{"compound": "Ge5C3", "space_group": "R3m", "method": "HISS", "volume [Å³ per atom]": 15}
{"compound": "LaAl2Si2", "space_group": "P-3m1", "method": "r2SCAN+rVV10", "volume [Å³ per atom]": 22}
{"compound": "Mg2Rh3In", "space_group": "Cmmm", "system": "-1.5% uniaxial strain along [100]", "method": "PET-OMat-S (machine-learned potential)", "volume [Å³ per atom]": 16}
{"compound": "AgGaAl5", "space_group": "P4/mmm", "method": "N12", "volume [Å³ per atom]": 17}
{"compound": "BiYNa2Se4", "space_group": "P2/m, #10", "method": "r2SCAN+SOC", "volume [Å³ per atom]": 26}
{"compound": "Al4BNP4", "space_group": "R3m", "method": "DFT-HSE06", "volume [Å³ per atom]": 16}
{"compound": "HfTiO4", "space_group": "P2/c", "method": "DFT-PBEsol", "volume [Å³ per atom]": 13}
{"compound": "CuAgCdSnS2Te2", "space_group": "C2", "method": "LDA+U", "volume [Å³ per atom]": 26}
{"compound": "Al5N2P2Sb", "space_group": "R3m, #160", "system": "+2.25% uniaxial strain along [11-20]", "method": "HSE12s", "volume [Å³ per atom]": 17}
{"compound": "Hg2Ge2Sb3As", "space_group": "C2, #5", "method": "N12", "volume [Å³ per atom]": 30}
{"compound": "GaTi4O2S", "space_group": "P-6m2, #187", "method": "TM", "volume [Å³ per atom]": 12}
{"compound": "Mo8Ta", "space_group": "I4/mmm, #139", "method": "MACE-MPA-0 (machine-learned potential)", "volume [Å³ per atom]": 16}